DFT results

According to PET-OMat-S (machine-learned potential), UAsTe (space group P4/nmm) has a ΔH_f of -0.67 eV per atom. According to HSE06, a (112̄0)-oriented surface of Ba₂ZnAl (space group R3m) (8.9 Å film) has a work function of 2.59 eV. According to HSE06, a (001)-oriented surface of Hf₃Ti₂N₅ (space group I4/mmm) (11.0 Å film) (remark: doubtful: it includes the strain energy of another functional's geometry) has a surface energy per unit area of 1.22 J m⁻². According to r2SCAN, neutral interstitial O in Nb₅S₂ (space group I4/mmm) (35-atom cell) has a maximum host-atom displacement of 0.351 Å.